DFT (PBE) predicts that a neutral strontium-on-magnesium antisite (SrMg) in tetragonal strontium magnesium tungstate (supercell size: 40 atoms, reference: pure elements) (remark: doubtful: it includes the strain energy of another functional's geometry) has an E_form of 3.7 eV.
DFT-LDA predicts that a phosphorus-on-carbon substitution (PC) in trigonal WNb2CN2 in P3m1 (site fraction 1/4) has an average DOS within approximately ±0.4 eV of the Fermi level of 0.164 states/eV per atom.